Zr4W [I4/m] by r²SCAN+SOC → density of states within about 0.2 eV of the Fermi level 1.175 states/eV per atom